Simulation summary

Calculations on MgLa2Cu3Al4 (P-4m2, No. 115) with HSE06 hybrid DFT (remark: without LO-TO splitting) yield a maximum zone-center phonon frequency (no LO-TO splitting) of 312 1/cm.
With DFT (PBEsol), we obtain for NbAu4 (I4/m, No. 87) (remark: without LO-TO splitting) a maximum zone-center phonon frequency (no LO-TO splitting) of 166 1/cm.
Calculations on Pb2ZrTiO6 (Pmm2) (-0.75% biaxial strain in the (001) plane) with DFT (PBEsol) (remark: without LO-TO splitting) yield a maximum zone-center phonon frequency (no LO-TO splitting) of 725 1/cm.
With PET-OMat-S+D3(BJ) (machine-learned potential), we obtain for Cu2HgSnSSe3 (Cm) (remark: without LO-TO splitting) a maximum zone-center phonon frequency (no LO-TO splitting) of 306 1/cm.
Calculations on FePd7 (Fm-3m, No. 225) with MEAM (force field) (remark: without LO-TO splitting) yield a maximum zone-center phonon frequency (no LO-TO splitting) of 204 1/cm.
Calculations on Li2CdSiSe2Te2 (Fmm2, No. 42) with MACE-MPA-0 (machine-learned potential) (remark: without LO-TO splitting) yield a maximum zone-center phonon frequency (no LO-TO splitting) of 359 1/cm.
Calculations on Ca8Co (Fm-3m, No. 225) with DFT-LDA (remark: without LO-TO splitting) yield a maximum zone-center phonon frequency (no LO-TO splitting) of 216 1/cm.
With PET-OMat-S (machine-learned potential), we obtain for CaInVF6 (P312, No. 149) (remark: without LO-TO splitting) a maximum zone-center phonon frequency (no LO-TO splitting) of 476 1/cm.
Calculations on TaVIr6 (P-6m2, No. 187) with MACE-MPA-0 (machine-learned potential) (remark: without LO-TO splitting) yield a maximum zone-center phonon frequency (no LO-TO splitting) of 183 1/cm.
With MACE-MPA-0 (machine-learned potential), we obtain for Ba4TaNbO9 (P3c1, No. 158) (remark: without LO-TO splitting) a maximum zone-center phonon frequency (no LO-TO splitting) of 679 1/cm.
Calculations on Co2Cu3Al3 (Pmmm, No. 47) with r2SCAN meta-GGA (remark: doubtful; without LO-TO splitting) yield a maximum zone-center phonon frequency (no LO-TO splitting) of 336 1/cm.
Calculations on Ru4Cu2NiAl7 (C2/m, No. 12) with DFT (PBEsol) (remark: without LO-TO splitting) yield a maximum zone-center phonon frequency (no LO-TO splitting) of 386 1/cm.
With DFT (PBEsol), we obtain for LuPt3Ge (P4mm, No. 99) (remark: without LO-TO splitting) a maximum zone-center phonon frequency (no LO-TO splitting) of 300 1/cm.
With PET-OMAD-S (machine-learned potential), we obtain for PbCdSeTe (P3m1, No. 156) (remark: without LO-TO splitting) a maximum zone-center phonon frequency (no LO-TO splitting) of 169 1/cm.
Calculations on SiHBr3 (P63) (at 8 GPa) with vdW-DF-cx (remark: without LO-TO splitting) yield a maximum zone-center phonon frequency (no LO-TO splitting) of 2246 1/cm.
With PET-MAD-S 1.6 (machine-learned potential), we obtain for SrPdF6 (R-3m, No. 166) (remark: without LO-TO splitting) a maximum zone-center phonon frequency (no LO-TO splitting) of 580 1/cm.
Calculations on TaW2Pt (Fm-3m, No. 225) with DFT (PBEsol) (remark: without LO-TO splitting) yield a maximum zone-center phonon frequency (no LO-TO splitting) of 180 1/cm.
With PET-OMat-S (machine-learned potential), we obtain for MnCoPt6Ni (Fmm2, No. 42) (remark: without LO-TO splitting) a maximum zone-center phonon frequency (no LO-TO splitting) of 261 1/cm.
With SG4, we obtain for AgCuCoSn (Pmmm) (+1.5% shear strain between [010] and [100]) (remark: without LO-TO splitting) a maximum zone-center phonon frequency (no LO-TO splitting) of 222 1/cm.
Calculations on Zr2MoCoIr2Si3 (Amm2) with MACE-MPA-0 (machine-learned potential) (remark: without LO-TO splitting) yield a maximum zone-center phonon frequency (no LO-TO splitting) of 354 1/cm.
With PET-MAD-S 1.6 (machine-learned potential), we obtain for Bi3O4At (P4/mmm) (remark: without LO-TO splitting) a maximum zone-center phonon frequency (no LO-TO splitting) of 465 1/cm.
Calculations on FeNiAl2 (P4/mmm) with DFT (PBEsol) (remark: doubtful: differences from other cells or methods may come from unequal k-meshes, smearings or other settings; without LO-TO splitting) yield a maximum zone-center phonon frequency (no LO-TO splitting) of 393 1/cm.
Calculations on BaYMn4P4 (P4/mmm, No. 123) with HSE06 hybrid DFT (remark: doubtful; without LO-TO splitting) yield a maximum zone-center phonon frequency (no LO-TO splitting) of 310 1/cm.
Calculations on WPd3 (Pm-3n, No. 223) with PET-OMat-S (machine-learned potential) (remark: without LO-TO splitting) yield a maximum zone-center phonon frequency (no LO-TO splitting) of 338 1/cm.